PBEsol on r²SCAN geometries predicts that interstitial Li in MoN (Pnma) (remark: not checked against measurements; the perfect host can distort, which makes this less sure) has a Li defect formation energy (reference: elemental bulk Li) of 2.65 eV.
PBEsol on r²SCAN geometries predicts that Cd on N's site in HfN (Fm-3m) (remark: not checked against measurements) has a defect formation energy of dissolved Cd, chemical potentials set by bulk Cd and N2 of 10.30 eV.
r²SCAN+rVV10 predicts that one He atom in amorphous CaMgSi2O6 (at one cell's lowest site, centred 2.59 Å from the nearest atom of the undisturbed glass, closest contact He to Ca 2.60 Å) (remark: not checked against measurements; a learned potential made the glass) has a binding energy of the dissolved species in the host (free gas as zero, negative if bound) of 0.04 eV and a vibrational zero-point contribution to the solution energy E_sol of 0.04 eV.
r²SCAN on rescaled RPBE geometries gives Ar at a vacancy trap site in Co (Fm-3m) (ferromagnetic, Ar in a vacancy with 12 Co neighbours, vacancy formation energy included, referenced to Ar gas) (remark: not checked against measurements; this functional tends to overestimate metals' moments) a solution energy without ZPE correction of 8.14 eV and a heat of solution with the ZPE correction calculated in RPBE of 8.16 eV.
r²SCAN on r²SCAN+rVV10 geometries gives one He atom in Y2Si2O7 in non-crystalline form (lowest-energy interstitial site of one cell, centre 2.56 Å from the nearest pristine host atom, shortest contact with the host He···O 2.60 Å) (remark: not checked against measurements; a learned potential made the glass) a binding energy of the dissolved species in the host (free gas as zero, negative if bound) of 0.10 eV.
r²SCAN+rVV10 on r²SCAN geometries predicts that an extra iridium atom in CH2-bridged organosilicate glass (SiCOH) with a CH2 bridge fraction of 0.25 (total charge +2, E_F halfway between the band edges, sample mean over cells with the metal at each cell's lowest-energy site) (remark: not checked against measurements; the glass is a bond-switching model; an electronic state is unsure) has a solution energy with respect to elemental bulk Ir of 7.85 eV and a solution energy relative to an isolated Ir atom of 0.28 eV.
optB86b-vdW on r²SCAN geometries gives La on Ir's site in IrO2 (P42/mnm) (remark: not checked against measurements) a heat of solution of lanthanum (references: bulk La and bulk Ir) of -3.91 eV.
PBEsol on rescaled r²SCAN geometries predicts that the I interstitial (I_i) in TaN (P-62m) (minimum-energy configuration, I uptake from I2 gas) (remark: not checked against measurements; the small cell strains the interstitial, raising its energy) has a solution energy without ZPE correction of 11.95 eV and an E_sol incl. r2SCAN ZPE of 11.99 eV.
PBEsol on r²SCAN geometries predicts that substitutional Bi on the Ti site (Bi_Ti) in Ti2AlC (P63/mmc) (remark: not checked against measurements) has a heat of solution of bismuth (references: bulk Bi and bulk Ti) of 4.78 eV.
HSE06 on r²SCAN geometries gives yttrium interstitial in amorphous TiO2 (total charge +3, E_F halfway between the band edges, sample mean over cells with the metal at each cell's lowest-energy site) (remark: not checked against measurements; a learned potential made the glass; the glass settled further in some cells) a solution energy relative to an isolated Y atom of -13.75 eV.
RPBE on r²SCAN geometries predicts that the Cr interstitial (Cr_i) in Ti5Si3 (P63/mcm) (remark: not checked against measurements) has a Cr defect formation energy (reference: elemental bulk Cr) of 2.46 eV.
r2SCAN meta-GGA predicts that substitutional In on the Al site (In_Al) in PtAl2 (Fm-3m) (chemical potentials bounded by the elemental phases or spontaneous vacancy formation, competing compounds not considered) (remark: not checked against measurements) has a heat of solution of bulk indium at the Pt-rich limit of -0.55 eV and a heat of solution of bulk indium at the Al-rich limit of 0.90 eV.
r2SCAN meta-GGA predicts that nitrogen trapped by the tantalum vacancy in TaSi2 (P6222) (nitrogen absorbed from gaseous N2 at a site bordered by 4 Si, counting the cost of creating the vacancy by moving one Ta to its elemental phase) (remark: not checked against measurements) has a solution energy without ZPE correction of 4.16 eV and a heat of solution with zero-point correction of 4.18 eV.
r2SCAN meta-GGA gives substitutional Sc on the Mo site (Sc_Mo) in Mo2C (Pbcn) (chemical potentials bounded by the elemental phases or spontaneous vacancy formation, competing compounds not considered) (remark: not checked against measurements) a heat of solution of bulk scandium at the Mo-rich limit of -1.08 eV and a heat of solution of bulk scandium at the C-rich limit of -1.33 eV.
r²SCAN+rVV10 on rescaled r²SCAN geometries gives boron trapped by the zirconium vacancy in ZrC (Fm-3m) (B with 4 C neighbours, host C displaced off lattice sites, vacancy formation included, B from α-rhombohedral B, removed Zr referenced to the pure element) (remark: not checked against measurements) a solution energy without ZPE correction of 6.70 eV.
PBEsol on r²SCAN geometries predicts that aluminum interstitial in amorphous Ge2As3Se5 (total charge +3, E_F halfway between the band edges, sample mean over cells with the metal at each cell's lowest-energy site) (remark: not checked against measurements; a learned potential made the glass; the guest binds to a flaw of the glass in some cells) has a solution energy with respect to elemental bulk Al of 0.42 eV and a solution energy relative to an isolated Al atom of -3.39 eV.